{"formula": "TiZrThO₆", "sg": "Cm, #8", "case": "(010) face, 3.9 Å film", "xc": "PBEsol", "valence band maximum below the vacuum level [eV]": 6.76}
{"formula": "Ni₄Co₂Fe", "sg": "R3m, #160", "case": "(11-20) face, 4.9 Å film", "xc": "EAM (force field)", "γ_surf [J m⁻²]": 2.07}
{"formula": "AlGa₃N₃P", "sg": "Pm, #6", "case": "Si on the Ga site (site 1 of 3), 1 in 12", "xc": "HSE06", "calculated maximum bandgap in the neighbourhood of the Fermi energy [eV]": 0.680, "calculated HOMO-LUMO energy gap ΔEHL [eV]": 0.000}
{"formula": "Pb₂CoZnCu₄Se₈", "sg": "Amm2, #38", "xc": "PBEsol", "total magnetic moment per atom [μB per atom]": 0.09}
{"formula": "Zn₂Mg₂STe₃", "sg": "Pm, #6", "case": "neutral missing Zn atom (site 2 of 2), 32-atom cell, from the pure elements", "xc": "LDA", "remark": "doubtful: it includes the strain energy of another functional's geometry", "formation enthalpy [eV]": 2.67}
{"formula": "MoTaC₂", "sg": "P3, #143", "case": "Zr on the Ta site (site 1 of 3), 1 in 9", "xc": "WC", "DOS within ~0.4 eV of EF [states/eV per atom]": 0.328}
{"formula": "MoSSe", "sg": "Pmmn, #59", "case": "nanosheet, 4 layers", "xc": "TASK", "electron affinity χ [eV]": 3.94}
{"formula": "Ga₇Pt₄Sr₃", "sg": "P-1, #2", "case": "Fe on the Pt site (5-fold site), 1 in 8", "xc": "HSE06", "DOS within ~0.4 eV of EF [states/eV per atom]": 0.352, "spin polarisation near the Fermi level [%]": -0.43, "total spin magnetic moment of the cell [μ_B]": 2.99, "maximum atom-resolved spin moment [μ_B]": 3.077}